## ZrTi2VN4 (space group F222), Ti_{V}^{0} defect, 32-atom simulation cell
HSE06 results
DOS within ~0.4 eV of E_F: 0.245 states/eV per atom
spin polarization near the Fermi level: -6.72 %
total magnetization of the cell: 1.271 μ_B
largest local spin magnetic moment μ_spin: 1.950 μ_B

## Mg14InBi (space group P-6m2), V_{Mg}^{0} defect (next to 2 In and 10 Mg), 48-atom simulation cell
r²SCAN results
remark: doubtful
DOS within ~0.4 eV of E_F: 0.369 states/eV per atom

## TaWMo3N5 (space group P3m1), V_{Ta}^{0} defect, 40-atom simulation cell
PBEsol results
remark: doubtful: the cell may not be fully relaxed
DOS within ~0.4 eV of E_F: 0.467 states/eV per atom

## NiZnGa (space group Pmmm), neutral Zn interstitial, 36-atom cell
r²SCAN results
DOS within ~0.4 eV of E_F: 0.355 states/eV per atom

## Ti8In2C3N3 (space group P-3m1), W_{Ti} defect (next to 6 C), 3.12% W-doped
mTASK results
DOS within ~0.4 eV of E_F: 0.315 states/eV per atom

## Zr3TiSe8 (space group P-3m1)
rev-vdW-DF2 results
DOS within ~0.4 eV of E_F: 0.214 states/eV per atom
mixing energy relative to TiSe2 and ZrSe2 in the P-3m1 structure: 14.45 meV per atom

## Ti2Mo2AlC3 (space group P3m1), N substituting for C (site 6 of 6), 16.7% N
rev-vdW-DF2 results
DOS within ~0.4 eV of E_F: 0.472 states/eV per atom

## Sc2TeSe (space group P-6m2)
PBEsol results
DOS within ~0.4 eV of E_F: 0.725 states/eV per atom

## LTO La2NiO4, Eu_{La} defect, 12.5% Eu-doped
PBEsol results
DOS within ~0.4 eV of E_F: 0.528 states/eV per atom
spin polarization near the Fermi level: 41.01 %
total magnetization of the cell: 9.47 μ_B
largest local spin magnetic moment μ_spin: 6.445 μ_B

## Np4SO3 (space group Pm-3m), Se_{S} defect, 1 in every 4 substituted
PBEsol+U results
remark: doubtful
DOS within ~0.4 eV of E_F: 0.448 states/eV per atom
spin polarization near the Fermi level: 16.87 %

## Sn4AsTe7 (space group P-3m1), Br_{Te} defect (site 4 of 4), 1 in every 21 substituted
HSE06 results
DOS within ~0.4 eV of E_F: 0.347 states/eV per atom

## La3Cu2Al3 (space group P21/m)
HSE06 results
DOS within ~0.4 eV of E_F: 0.587 states/eV per atom

## Hf2ZrTiN2 (space group Amm2), V_{Hf}^{0} defect, 24-atom simulation cell
BEEF-vdW results
DOS within ~0.4 eV of E_F: 0.598 states/eV per atom

## MnFeIrAl (space group R3m), Co_{Ir} defect, 1 in every 8 substituted
PBEsol results
remark: doubtful
DOS within ~0.4 eV of E_F: 0.700 states/eV per atom
spin polarization near the Fermi level: -0.68 %
total magnetization of the cell: 1.045 μ_B
largest local spin magnetic moment μ_spin: 2.764 μ_B

## Rb8Pt2As3P (space group Cm)
mTASK results
DOS within ~0.4 eV of E_F: 0.773 states/eV per atom

## Ti8Si2C3N3 (space group P-3m1)
WC results
DOS within ~0.4 eV of E_F: 0.322 states/eV per atom

## B2 PdIn, Sn_{Pd} defect, 1 in every 16 substituted
PBEsol results
DOS within ~0.4 eV of E_F: 0.338 states/eV per atom

## NiPtSn (space group P21/m)
PBEsol results
DOS within ~0.4 eV of E_F: 0.582 states/eV per atom

## Mg2TaPd9 (space group P4/mmm), Zn_{Mg} defect, 1 in every 8 substituted
r²SCAN results
DOS within ~0.4 eV of E_F: 0.651 states/eV per atom

## Ti2Si (space group I4/mcm)
TM results
DOS within ~0.4 eV of E_F: 0.604 states/eV per atom

## AuSb3Se3 (space group P21/m), Si_{Sb} defect (next to 2 Au and 3 Se), 1 in every 12 substituted
OFR2 results
DOS within ~0.4 eV of E_F: 0.342 states/eV per atom

## Zr7TaC4N4 (space group Pm), Hf substituting for Zr (site 5 of 7), 7.14% Hf
BEEF-vdW results
DOS within ~0.4 eV of E_F: 0.318 states/eV per atom

## 2H-NbSe2 (space group P63/mmc)
PBEsol results
DOS within ~0.4 eV of E_F: 0.726 states/eV per atom

## MgSn5 (space group P-62m)
r²SCAN results
remark: doubtful
DOS within ~0.4 eV of E_F: 0.468 states/eV per atom